DFT results

r2SCAN ΔSCF on r2SCAN+rVV10 geometries predicts that a surface Ni atom (bonded to 6 Al and 4 Ni, and to C of the adsorbate; level with the adsorbate-free surface's top heavy atom; Ni-Al 2.47 to 2.56 Å, Ni-Ni 2.83 to 2.92 Å, Ni-adsorbate C 1.94 Å) beside reacted W(CO)6 (split into C5O5W (on Al and Ni) and CO (on Ni)) on bare NiAl(110) (coverage 1.08 per nm²) (remark: its lab check passed, but had no case like this; other products may be lower) has a core-level Ni 2p3/2 binding energy (from the Fermi level, calibrated to one measured line) of 853.21 eV, a core-level Ni 2p3/2 binding-energy shift (relative to the substrate's own line) of 0.34 eV, an initial-state part of the Ni 2p3/2 shift (relative to the substrate's own line) of 0.25 eV and a final-state (screening) part of the Ni 2p3/2 shift (relative to the substrate's own line) of 0.09 eV.

r2SCAN ΔSCF on r2SCAN+rVV10 geometries gives a surface Ni atom (bonded to 4 Si, and to Mg of the adsorbate; level with the adsorbate-free surface's top heavy atom) beside intact adsorbed MgCp2 on NiSi(010) (clean surface, Pnma indexing, b = shortest axis) (coverage 0.89 per nm²) (remark: its lab check passed, but had no case like this; the thin slab distorts; the surface is metastable, as it has a lower form; partly dissociated, with a bond stretched by over 18%; its calibration, in a metal, may not carry over; at best metastable, as a reacted form is lower) a core-level Ni 2p3/2 binding energy (from the Fermi level, calibrated to one measured line) of 853.05 eV.